Calculated properties

Calculations on PrPS4 in I41/acd (absolute temperature 600 K) with DFT-r2SCAN yield a median free path of the heat carriers of 36 nm, a thermal-conductivity-weighted median phonon group velocity of 2.3 km/s and a thermal-conductivity-weighted median phonon lifetime of 15 ps.